Formula  Space group  Functional  Result
YIrPdIn  F-43m  r2SCAN  imaginary dielectric function ε2 (interband only) at 3 eV 10; imaginary dielectric function ε2 (interband only) at 5 eV 7.5
NbWMn4  F-43m  r2SCAN  imaginary dielectric function ε2 (interband only) at 0.5 eV 79; imaginary dielectric function ε2 (interband only) at 0.75 eV 56; imaginary dielectric function ε2 (interband only) at 1 eV 42; imaginary dielectric function ε2 (interband only) at 1.25 eV 41; imaginary dielectric function ε2 (interband only) at 1.5 eV 38; imaginary dielectric function ε2 (interband only) at 2 eV 29
Sr7Au3  P63mc  r2SCAN  imaginary dielectric function ε2 (interband only) at 0.5 eV 56; imaginary dielectric function ε2 (interband only) at 0.75 eV 42; imaginary dielectric function ε2 (interband only) at 1 eV 33; imaginary dielectric function ε2 (interband only) at 1.25 eV 25; imaginary dielectric function ε2 (interband only) at 1.5 eV 17; imaginary dielectric function ε2 (interband only) at 2 eV 9.3
Ca2Cu4ZnGe3  P-4m2  r2SCAN  imaginary dielectric function ε2 (interband only) at 0.5 eV 86; imaginary dielectric function ε2 (interband only) at 0.75 eV 35; imaginary dielectric function ε2 (interband only) at 1 eV 26; imaginary dielectric function ε2 (interband only) at 1.25 eV 21; imaginary dielectric function ε2 (interband only) at 1.5 eV 16; imaginary dielectric function ε2 (interband only) at 2 eV 10
CaPtAu3  Cmcm  r2SCAN  imaginary dielectric function ε2 (interband only) at 3 eV 10; imaginary dielectric function ε2 (interband only) at 5 eV 5.4
Sc4NiRu2  R-3m  r2SCAN  imaginary dielectric function ε2 (interband only) at 3 eV 15; imaginary dielectric function ε2 (interband only) at 5 eV 12
Ag5GaAl6  C2/m  r2SCAN  imaginary dielectric function ε2 (interband only) at 3 eV 12; imaginary dielectric function ε2 (interband only) at 5 eV 3.1
PuSF  P4/nmm  r2SCAN  imaginary dielectric function ε2 (interband only) at 0.5 eV 12; imaginary dielectric function ε2 (interband only) at 0.75 eV 6.6; imaginary dielectric function ε2 (interband only) at 1 eV 5.1; imaginary dielectric function ε2 (interband only) at 1.25 eV 2.0; imaginary dielectric function ε2 (interband only) at 1.5 eV 0.89; imaginary dielectric function ε2 (interband only) at 2 eV 1.3
Ba2RhN2  I4/mmm  r2SCAN  imaginary dielectric function ε2 (interband only) at 0.5 eV 3.5; imaginary dielectric function ε2 (interband only) at 0.75 eV 3.8; imaginary dielectric function ε2 (interband only) at 1 eV 2.7; imaginary dielectric function ε2 (interband only) at 1.25 eV 2.9; imaginary dielectric function ε2 (interband only) at 1.5 eV 3.0; imaginary dielectric function ε2 (interband only) at 2 eV 5.1
Rh2Cd5  Pbam  r2SCAN  imaginary dielectric function ε2 (interband only) at 3 eV 12; imaginary dielectric function ε2 (interband only) at 5 eV 6.2
YMgRh4Ga2  P4/mmm  r2SCAN  imaginary dielectric function ε2 (interband only) at 3 eV 16; imaginary dielectric function ε2 (interband only) at 5 eV 7.7
La2Zn  Cmcm  r2SCAN  imaginary dielectric function ε2 (interband only) at 3 eV 8.4; imaginary dielectric function ε2 (interband only) at 5 eV 4.6
La3Ir3Ga  Cmcm  r2SCAN  imaginary dielectric function ε2 (interband only) at 3 eV 16; imaginary dielectric function ε2 (interband only) at 5 eV 8.6
Ti3Fe2Ga  P4/mmm  r2SCAN  imaginary dielectric function ε2 (interband only) at 0.5 eV 55; imaginary dielectric function ε2 (interband only) at 0.75 eV 43; imaginary dielectric function ε2 (interband only) at 1 eV 27; imaginary dielectric function ε2 (interband only) at 1.25 eV 27; imaginary dielectric function ε2 (interband only) at 1.5 eV 30; imaginary dielectric function ε2 (interband only) at 2 eV 24
La3Pd4Ga2  C2/m  r2SCAN  imaginary dielectric function ε2 (interband only) at 3 eV 10; imaginary dielectric function ε2 (interband only) at 5 eV 7.9
Y3PdIn2Al3  P-62m  r2SCAN  imaginary dielectric function ε2 (interband only) at 3 eV 13; imaginary dielectric function ε2 (interband only) at 5 eV 7.7
Ca2Rh4IrB4  Fmmm  r2SCAN  imaginary dielectric function ε2 (interband only) at 0.5 eV 21; imaginary dielectric function ε2 (interband only) at 0.75 eV 17; imaginary dielectric function ε2 (interband only) at 1 eV 17; imaginary dielectric function ε2 (interband only) at 1.25 eV 23; imaginary dielectric function ε2 (interband only) at 1.5 eV 27; imaginary dielectric function ε2 (interband only) at 2 eV 20
NbCo3B2  P6/mmm  r2SCAN  imaginary dielectric function ε2 (interband only) at 0.5 eV 59; imaginary dielectric function ε2 (interband only) at 0.75 eV 41; imaginary dielectric function ε2 (interband only) at 1 eV 31; imaginary dielectric function ε2 (interband only) at 1.25 eV 39; imaginary dielectric function ε2 (interband only) at 1.5 eV 39; imaginary dielectric function ε2 (interband only) at 2 eV 22
ZrTi2Ir2In3  Amm2  r2SCAN  imaginary dielectric function ε2 (interband only) at 0.5 eV 43; imaginary dielectric function ε2 (interband only) at 0.75 eV 66; imaginary dielectric function ε2 (interband only) at 1 eV 53; imaginary dielectric function ε2 (interband only) at 1.25 eV 41; imaginary dielectric function ε2 (interband only) at 1.5 eV 42; imaginary dielectric function ε2 (interband only) at 2 eV 25
La2Pd2Pt4P  I4/mmm  r2SCAN  imaginary dielectric function ε2 (interband only) at 3 eV 13; imaginary dielectric function ε2 (interband only) at 5 eV 9.4
Ba2AuSi  Cmcm  r2SCAN  imaginary dielectric function ε2 (interband only) at 3 eV 6.8; imaginary dielectric function ε2 (interband only) at 5 eV 6.0
TiAgZn4  P6/mmm  r2SCAN  imaginary dielectric function ε2 (interband only) at 0.5 eV 32; imaginary dielectric function ε2 (interband only) at 0.75 eV 27; imaginary dielectric function ε2 (interband only) at 1 eV 30; imaginary dielectric function ε2 (interband only) at 1.25 eV 23; imaginary dielectric function ε2 (interband only) at 1.5 eV 17; imaginary dielectric function ε2 (interband only) at 2 eV 13
Y2ZnSi3  Imm2  r2SCAN  imaginary dielectric function ε2 (interband only) at 3 eV 14; imaginary dielectric function ε2 (interband only) at 5 eV 8.9
BaAg4Ga2  Cmmm  r2SCAN  imaginary dielectric function ε2 (interband only) at 0.5 eV 50; imaginary dielectric function ε2 (interband only) at 0.75 eV 39; imaginary dielectric function ε2 (interband only) at 1 eV 26; imaginary dielectric function ε2 (interband only) at 1.25 eV 21; imaginary dielectric function ε2 (interband only) at 1.5 eV 17; imaginary dielectric function ε2 (interband only) at 2 eV 15